Compound & Case & Functional & Remark & Energy referenced to the polar Pca21 structure [meV per formula unit] \\
\hline
P21/c monoclinic phase of ZrO₂ with Sb dopants at 12.5% of cation sites and charge-neutralizing O vacancies at 3.12% of sites & fully relaxed, single Zr₂₈Sb₄O₆₂ SQS & HSE06 on r2SCAN+rVV10 geometries & not checked against measurements & -44.8 \\
Gd-doped antipolar orthorhombic Pbca Hf₀.₅Zr₀.₅O₂ with 12.5% Gd on the cation sites and 3.12% charge-compensating O vacancies on the O sites & fully relaxed, single Hf₁₄Zr₁₄Gd₄O₆₂ SQS & LDA & not checked against measurements & -0.7 \\